formula; case; theory; remark; mean length of the stretching bonds [Å]
amorphous SiO2 surface model (OH coverage = 4.1 nm⁻²); "band of the C-C stretch of CH2 bonded to C and Si (mixed with the C-C stretch of CH3 bonded to C; rock of CH3 bonded to C; one mode per cell) at the reacting site after the step O-H* + Si(nPr)(OMe)3 → O-Si(nPr)(OMe)2* + MeOH, 1.5 nm² cell"; PBEsol; "one small patch, and a learned potential made the glass; another conformer than in r2SCAN+rVV10; the product may have lower forms"; 1.532